SCAN predicts that Ag₂TiCrS₄ (silver titanium chromium sulfide) in P2/m, no. 10 (remark: doubtful) has a net magnetic moment μ of 0.2 μB per atom. Measurements on BaO (Fm-3m) find a cohesive energy of 984 kJ/mol (heats of formation). AFQMC predicts that barium oxide (BaO) in P6₃/mmc, no. 194 (initially wurtzite) has an energy of cohesion of 5.026 eV/atom. r²SCAN predicts that Pd₂AuInSn intermetallic in P3m1, no. 156 has a lattice parameter a of 4.458 Å, a c lattice constant of 5.617 Å, a density of 11.05 g/cm3 and an average nearest-neighbor distance of 2.694 Å. HSE predicts that B1 C1 Ni4 in P4/mmm, no. 123 has a bulk modulus B of 268 GPa. HSE gives Ag2 Ge1 Mg1 Se2 Te2 in C2, no. 5 a volume of 29 Å³/atom. HSE gives In₄Bi intermetallic in P3̄m1, no. 164 (uniaxial [11̄00] strain of -0.8%) a theoretical band-gap energy of 0.0 eV. DFT-LDA gives CoIrSi₄ (cobalt iridium silicide) in R3̄m, no. 166 a mean density of states in a window of roughly ±0.2 eV centred on EF of 0.335 states/eV per atom. GGA-PBEsol predicts that BaNiRhGe₂ (barium nickel rhodium germanide) in I4̄m2, no. 119 has a formation energy of -0.6 eV/atom.